Calculated properties

Compound	Space group	Functional	Remark	Highest-frequency Γ mode without LO–TO splitting [1/cm]
Ga5AlP4As2	Cm	PET-OMat-S (machine-learned potential)	without LO-TO splitting	424
AuCuTl2I6	I4/mmm	PBEsol	without LO-TO splitting	242